First-principles data

formula & space group & case & theory & remark & result \\
\hline
monoclinic AuSb$_{5}$Ti$_{10}$ & C2, no. 5 & - & r²SCAN+SOC & - & density of states within about 0.4 eV of the Fermi level 0.842 states/eV per atom \\
tetragonal Mn$_{3}$Nb$_{2}$Ta & P4/mmm, no. 123 & (110) face, 4.3 Å thick film & r2SCAN & - & mean distance to the nearest neighbour 2.591 Å; distance between the film's outermost nuclei 2.469 Å; shortest distance between two atoms 2.570 Å \\
hexagonal BiClTe & P6$_{3}$mc, no. 186 & sheet, 1 ML & rev-vdW-DF2 & - & hole mass (harmonic mean over directions) 0.431 m_e \\
tetragonal Hf$_{2}$Rh$_{3}$Y & P4/mmm, no. 123 & - & optB88-vdW & - & density of states within about 0.4 eV of the Fermi level 0.718 states/eV per atom \\
B$_{2}$Zr & - & (10-11) film, ≈13 Å thick, Zr → Ti substitution at the outermost Zr sites & r2SCAN & - & density of states within about 0.2 eV of the Fermi level 0.223 states/eV per atom \\
tetragonal In$_{2}$Ir$_{2}$Sr & P4/nmm, no. 129 & (100) face, 6.7 Å thick film & PBEsol & - & calculated band gap 0.00 eV \\
Mn2As2O7 & C2/m & (110) surface, 5.2 Å film & MACE-MPA-0 (machine-learned potential) & not the ground state & surface energy 0.51 J/m² \\
orthorhombic CaHgP$_{2}$Sr & Cmc2$_{1}$, no. 36 & neutral Hg on the Ca site (HgCa), 30-site supercell, all Δμ = 0 relative to the elemental phases & r2SCAN & - & formation energy 3.44 eV \\